formula  symmetry  theory  result  lab value
Li2PtF6  Fm-3m  GGA-PBEsol  softest optical mode frequency at q = 0 (negative if unstable) -213.7 1/cm; mean high-frequency relative permittivity 2.456; directionally averaged long-wavelength refractive index 1.567; birefringence (n$_e$ − n$_o$) 0.000  Li2PtF6 (P42/mnm): refractive index 1.61 (single crystal, middle principal value)
NiIrCoSi$_6$  P3m1, #156  MACE-MPA-0 (machine-learned potential)  softest optical mode frequency at q = 0 (negative if unstable) 64.67 1/cm  -